Within r2SCAN+rVV10, Sc4C3 [I-43d] is found to have a crystallographic density D_x of 3.87 g/cm³, an energy relative to competing phases of -64 meV atom⁻¹ and an E_coh per atom of 6.38 eV atom⁻¹.

Within r²SCAN, KCuTe2 [P4/nmm] is found to have a crystallographic density D_x of 5.02 g/cm³, an energy relative to competing phases of 16 meV atom⁻¹, an E_coh per atom of 2.89 eV atom⁻¹ and a N(E_F) of 0.40 per eV per atom.

Within r²SCAN, BaInO2F [Pmma] is found to have an E_f of -2.70 eV atom⁻¹.

Within PBE, Li4OI2 [P-6] is found to have a crystallographic density D_x of 3.26 g/cm³, an energy relative to competing phases of 104 meV atom⁻¹ and an E_coh per atom of 3.13 eV atom⁻¹.

Within r2SCAN+rVV10, BiZnO2Br [P4mm] is found to have an E_f of -1.39 eV atom⁻¹.

Within r2SCAN+U, Co19O20 [P-1] is found to have an E_f of -1.19 eV atom⁻¹.

Na2CaPaF9 [P4/mmm] was studied in r²SCAN, where its volume per atom equals 13.1 Å^3/atom.

hexagonal GST225 [P-3m1] was studied in r2SCAN+rVV10, where its E_f equals -0.08 eV atom⁻¹. As measured, it has a formation enthalpy of -96.16 kJ/mol, or -0.1107 eV/atom (layered tetradymite-like, 298 K, silver-saturated, extrapolated from 455-505 K, EMF of galvanic cells).

Within r2SCAN+U+rVV10, Mn2Ge5O12 [P-1] is found to have a maximum atomic magnetic moment μ_max of 4.21 μB, a saturation magnetic polarisation J_s of 0.00 T and a magnetic energy difference ΔE = E_other − E_FM (lowest-energy other order) of -1 meV per magnetic atom.

UFeCoSi2 [P4/nmm] (non-spin-polarized) was studied in r²SCAN, where its E_f equals -0.41 eV atom⁻¹.

Within r²SCAN, LuTaN2 [R3m] is found to have a total magnetic moment per atom of 0.00 Bohr magnetons per atom.

LaBiAl2O6 [R3] was studied in HSE06, where its E_f equals -2.75 eV atom⁻¹.

Within PBE, Ta5Os2Cu [R-3m] is found to have a volume per atom of 16.4 Å^3/atom.

Within r²SCAN, La3Sn2Si [Cmcm] is found to have a crystallographic density D_x of 6.25 g/cm³.

K2NiO2 [I4/mmm] was studied in r²SCAN, where its crystallographic density D_x equals 2.86 g/cm³, its energy relative to competing phases equals -28 meV atom⁻¹ and its E_coh per atom equals 3.74 eV atom⁻¹.

Within r2SCAN+rVV10, KNi2GeP [Pnma] is found to have a volume per atom of 19.6 Å^3/atom.